Computed values

r²SCAN+rVV10 run on PbSb2Te4 [No. 166] finished: maximum directional lattice thermal conductivity at room temperature from the Boltzmann transport equation with r2SCAN = 1.32 W/m-K
r²SCAN+rVV10 run on CaSbO2Cl [No. 11], (20-1) facet finished: specific surface energy = 0.46 J/m2
DFT-r2SCAN run on Sr2PtCu [No. 11] finished: elastic shear modulus = 22 GPa, elastic modulus (E) = 57 GPa
DFT-r2SCAN run on Hf3TiC4 [No. 221] finished: root-mean-square band velocity at EF = 6.67 10⁵ m/s, ħω_p,a = 3.37 eV, plasma frequency ωp along b = 3.37 eV, Drude plasma frequency for E ∥ c = 3.37 eV
DFT-r2SCAN run on LaScS3 [No. 62] finished: mean atomic volume = 22.9 Å³ per atom
r²SCAN+rVV10 run on Li2TiTeO6 [Pnn2] finished: elastic shear modulus = 63 GPa, elastic modulus (E) = 160 GPa
Boltzmann equation in r²SCAN run on Mn2In2O7 [No. 227] (remark: without scattering by spins) finished: max-to-min anisotropy ratio of the phonon thermal conductivity at room temperature from r²SCAN BTE calculations = 1.00, r2SCAN BTE phonon thermal conductivity κph in the direction of poorest heat conduction at room temperature = 3.14 W/m-K, κl,avg at room temperature (r²SCAN) = 3.14 W/m-K
r²SCAN+rVV10 run on strontium metatantalate [No. 15] finished: max. AOFM for longitudinal acoustic waves = 2.57 10⁻¹⁵ s³/kg, highest value of the Brillouin figure n⁷p²/(ρv) = 151.1 10⁻⁹ m² s/kg, pressure derivative of the average refractive index (dn/dP) = 3.49 10⁻³ per GPa, highest photoelastic stress coefficient = 12.1 per TPa